Calculated properties

Ca3MgO4 (Cmmm)
functional: GW (G₀W₀@r²SCAN)
computed band gap: 6.8 eV

Ag2AlBS4 (I-4)
functional: DD-RSH-CAM with spin-orbit coupling
computed band gap: 3.7 eV

MgFe2PdO6 (R3)
functional: HSE06 hybrid DFT
computed band gap: 2.7 eV

Zn2P2Se6 (C2/m)
functional: HSE06+D3
computed band gap: 2.3 eV

Bi3Al5O12 (Ia-3d)
functional: HSE06 hybrid DFT
computed band gap: 4.4 eV

CeCoAl4 (Pmma)
functional: DFT (PBEsol)
computed band gap: 0.0 eV

beta-Sr2SiO4
functional: HSE06 hybrid DFT
computed band gap: 6.3 eV

BaZnSnS4 (Fdd2)
functional: HSE06 hybrid DFT
computed band gap: 3.4 eV
measured: band gap = 3.25 eV (orthorhombic)

YAl16Sb15O48 (R3)
functional: HSE06 hybrid DFT
computed band gap: 3.8 eV

Ba2Mg(AsO4)2 (P21/c)
functional: SCAN
computed band gap: 4.4 eV

Sr2MgGa3 (Cm)
functional: HSE06 hybrid DFT
computed band gap: 0.0 eV

Mg6FeO8 (Fm-3m)
functional: r²SCAN+U
computed band gap: 2.1 eV

Zr5Ti7O24 (Pc)
functional: HSE06 hybrid DFT
computed band gap: 4.9 eV

MnMo3Sb4O4F36 (P1)
functional: HSE06 hybrid DFT
computed band gap: 3.0 eV

GaSb7(PO4)8 (Cm)
functional: rev-vdW-DF2
computed band gap: 3.5 eV

CaMn2Bi2 (P21/m)
functional: HSE06 hybrid DFT
computed band gap: 0.3 eV

AgTa2Te4 (C2/m)
functional: r²SCAN+rVV10
computed band gap: 0.0 eV

Ba6PtTi5O18 (P3m1)
functional: HSEsol
computed band gap: 3.5 eV

Bi7CoSb24Se48 (P1)
functional: r²SCAN+rVV10
computed band gap: 0.0 eV

SrCdO2 (Pnma)
functional: HSE06 hybrid DFT
computed band gap: 2.0 eV

FeCoSi (P-3m1)
functional: r2SCAN meta-GGA
computed band gap: 0.0 eV

Mg4TeSe3 (R3m)
functional: HSE06 hybrid DFT
computed band gap: 2.4 eV

BaZnOSe (P63mc)
functional: HSE06 hybrid DFT
computed band gap: 3.1 eV

LiSn4Te5 (C2/m)
functional: r²SCAN+rVV10
computed band gap: 0.0 eV